First-principles data

Q: What does transition-state theory on HSE06-D3(BJ)//r²SCAN+rVV10 give for the reaction OH* + EtSH → SEt* + H2O (EtSH = ethanethiol) on OH-terminated amorphous SiO2 (4.1 OH nm⁻²) (1.45 nm² cell, gas at 10 Pa) (remark: r2SCAN+rVV10 missed its lab check on sticking probabilities; one patch of a glass that a learned potential made; the slab has a lower form)?
A: The activation energy of the reaction from the adsorbed state, from the local Arrhenius slope at 250 °C is 1.81 eV, the common logarithm of the forward reaction rate coefficient (per second, from the adsorbed state) at 250 °C is -6.0, the log10 of the backward rate constant (s⁻¹) at 250 °C is 7.2 and the log10 of the reactive sticking probability at 250 °C is -14.5.